Sr4PtO6 (Cmce) | HSE06 | theoretical direct band gap 4.02 eV | theoretical energy gap including spin-orbit interaction 3.91 eV
BaTe (#194) | HSE06 | theoretical direct band gap 2.53 eV | theoretical energy gap including spin-orbit interaction 1.99 eV
Ca4Ga4Al2O12(O2) (C2) | HSE06 | theoretical direct band gap 4.49 eV | density ρ 3.21 g/cm^3
Al2Te3 (#164) | HSE06 | theoretical direct band gap 1.75 eV; vs measured: Al2Te3 (hexagonal, P63mc): band gap 2.3 eV